We ran transition-state theory with Eckart tunneling on PW6B95-D3(BJ)//ωB97X-D3(BJ) on the gas-phase addition WO2Cl2 + SiCl(CH3)3 → WO(Si(CH3)3(O))Cl3 (remark: not checked against measurements; may be far slower at low pressure) and found that its log₁₀ of the second-order rate constant (cm³ molecule⁻¹ s⁻¹) in the infinite-pressure limit at 100 °C is -23.7, its log₁₀ of the second-order rate constant (cm³ molecule⁻¹ s⁻¹) in the infinite-pressure limit at 200 °C is -22.0, its log₁₀ of the second-order rate constant (cm³ molecule⁻¹ s⁻¹) in the infinite-pressure limit at 300 °C is -20.8 and its log₁₀ of the second-order rate constant (cm³ molecule⁻¹ s⁻¹) in the infinite-pressure limit at 400 °C is -20.0.
When a C atom (in C5H7O2; bonded to O and 2 C; one of 2 alike) of reacted acetylacetone (enol) (split into C5H7O2 (on Y) and H (on O)) on Y2O3(111) (bixbyite, fluorinated, bridging F at 3.1 nm⁻²) (coverage 0.52 per nm²) is calculated with r2SCAN on r2SCAN+rVV10 geometries (remark: other products may be lower; less sure, as electrons probably drifted into a level that the hole pulls down), the Bader charge on core-ionised C, counting the hole's positive charge is -0.33 e and the Bader electrons gained by the adsorbate upon core-hole creation (overestimates the charge transfer) is 0.21.
When the band of the Mo-O stretch of O bonded to Mo and two Zr (one mode per cell) at the reacting site after the step MoO2Cl2 → MoO2Cl* + Cl* on clean (-111) surface of ZrO2 in the monoclinic phase (1.3 nm² cell) is calculated with GGA-PBEsol (remark: not checked against measurements; the product may have lower forms; rough, from few k-points), the per-cell infrared absorption intensity summed over x and y in the surface plane is 530 km/mol.
When Na incorporated on the Zn sublattice complexed with N incorporated on the O sublattice (Na_Zn–N_O) in wurtzite ZnO in P63mc, #186 (charge +2, C1 symmetry, local vibrational mode: the 2nd highest of 2, mostly of atoms other than the defect's N, in a phonon gap) is calculated with HSE06 at r2SCAN's lattice (remark: its lab check passed, but had no case like this), the harmonic frequency is 360 1/cm.
We ran transition-state theory on PBEsol with r2SCAN+rVV10's prefactor on a single W adatom on Au(111) under 3% of biaxial tension (remark: not checked against measurements; the adatom is metastable, as it's lower once it enters or rearranges the surface; the prefactor is assumed, and may be tenfold off; only a scale, as the barrier is under 3 kT) and found that its atomic exchange rate per path, adatom with surface atom, at 25 °C is 8.5e+11 s⁻¹, its atomic exchange rate per path, adatom with surface atom, at 100 °C is 1.1e+12 s⁻¹, its atomic exchange rate per path, adatom with surface atom, at 250 °C is 1.5e+12 s⁻¹ and its atomic exchange rate per path, adatom with surface atom, at 400 °C is 1.8e+12 s⁻¹.
When W(CO)6(ads) on clean Al(111) (coverage 0.91 per nm², intact) is calculated with vdW-DF2 (remark: the same calculation in r2SCAN+rVV10 missed its lab check; at best metastable, as a reacted form is lower in r2SCAN+rVV10), the ΔE_ads (negative means binding) is -0.37 eV.
We ran r2SCAN ΔSCF on r2SCAN+rVV10 geometries on an S atom (in a molecule with no bond to the surface; bonded to H and C) of intact adsorbed PhSH on Ru(0001), with a full layer of H in fcc hollows (coverage 0.99 per nm²) (remark: not checked against measurements; a charge-transfer final state, so the main line may lie higher) and found that its core-level S 2p3/2 binding-energy shift (relative to S bonded to H and C in gaseous PhSH, after adding the adsorbate-free surface's work function) is -1.07 eV and its final-state (screening) part of the S 2p3/2 shift (relative to S bonded to H and C in gaseous PhSH, after adding the adsorbate-free surface's work function) is -1.84 eV.
When Hf incorporated on the Al sublattice complexed with C incorporated on the N sublattice (Hf_Al–C_N) in wurtzite AlN in P63mc, #186 (in its lowest form at each charge) is calculated with HSE (remark: not checked against measurements), the hydrostatic strain-induced shift in formation energy for charge state q = 0 at ΔV/V = -1.5% is 223 meV, the hydrostatic strain-induced shift in formation energy for charge state q = 0 at ΔV/V = +1.5% is -217 meV, the ΔE_form (-2% biaxial strain, (001) plane, q = 0) is 640 meV, the ΔE_form (+2% biaxial strain, (001) plane, q = 0) is -612 meV, the change in defect formation energy at -1% strain under uniaxial stress along [100] for charge state 0, most favorable orientation is 110 meV and the change in defect formation energy at +1% strain under uniaxial stress along [100] for charge state 0, most favorable orientation is -112 meV.
We ran DD-PBE0 on HSE06 geometries on Cr incorporated on the Si sublattice (Cr_Si) in zinc-blende SiGe (an ordered alloy, charge -1, spin 3/2, about C3v symmetry, nucleus: Si with 4 Ge at 2.40 Å, 7.85 Å from the atom with the most spin, mean of 6 alike) (remark: may be spin-contaminated) and found that its ∫(ρ↑ − ρ↓) dV over the atom's Voronoi cell is -0.008 electrons.
We ran RPBE//rev-vdW-DF2 on the TiSi2(131) surface step CH3CCH2(ad) → CH3CCH(ad) + H(ad) (Strukturbericht C54, Si/Ti-terminated, cell edges a < b < c) and found that its reaction barrier measured from the adsorbed reactant is 0.24 eV.
When an extra Pt atom in amorphous Hf41Si11N48 (relaxed from the largest voids, mean over sites) is calculated with PBEsol on r2SCAN geometries (remark: not checked against measurements; a learned potential made the glass), the solution energy relative to bulk Pt is -0.90 eV.
When Y/P co-substituted Pca2₁ HfO2 (Y on 3.12% of cation sites, P on 3.12% of cation sites) (stress-free, one quasi-random Hf30YPO64 cell, uniform polarization reversal with oxygen crossing the cation planes, through Pbcm) is calculated with r2SCAN+rVV10, the transition-state volume per cation is 32.60 Å³ and the calculated electronic band gap (at the transition state) is 4.4 eV.
When HCOOH(a) → HCO(a) + OH(a) on Mo(321) precovered with 3.0 × 10¹⁴ (CH3)3CN/cm² (1.67 nm² cell) is calculated with optB88-vdW//rev-vdW-DF2 (remark: the same calculation in rev-vdW-DF2 missed its lab check on clean surfaces' barriers; the layer has a lower arrangement that the search missed; counts from the reactant's rearranged layer; the top may be too high, as its layer is in a higher form than the reactant's; the search may have missed a lower arrangement of the layer), the Ea,rev (from separately adsorbed products) is 2.16 eV.
We ran PBEsol on r2SCAN+rVV10 geometries on a shorted capacitor of polar (Pca21) Hf0.5Zr0.5O2 (001) on Ti-ended TiN(111) and under Al(111) (8 cation planes thick, ordered alloy, rock-salt TiN and fcc Al strained to fit the film, abrupt single-domain model, polarization counted from cubic fluorite, at the bottom electrode) (remark: the same calculation in r2SCAN+rVV10 missed its lab check; the top electrode is strained by up to 6.9%; an electrode reconstructed; includes any change in the interface's bonding) and found that its change in the interfacial barrier EC − EF on ferroelectric switching (P away from minus toward the electrode) is 0.56 eV.
We ran rev-vdW-DF2//r2SCAN+rVV10 on the reaction F* + H* → HF(g) (recombinative desorption) at the two atoms of one dimer (Ge-F and Sn-H) on otherwise H-covered Ge(001)-2×1 (2.56 nm² cell) (remark: r2SCAN+rVV10 missed its lab check on barriers) and found that its Ea is 1.43 eV and its energy barrier of the reverse surface reaction, from adsorbed products is 0.61 eV.
We ran rev-vdW-DF2 on Ir(acac)(CO)2 adsorbed on Si-precovered Ir(211) (2.2 Si/nm²) (1.82 nm² cell, acac: acetylacetonate) (remark: this method missed its lab check on clean surfaces) and found that its binding energy to the surface (negative if bound) is -3.38 eV.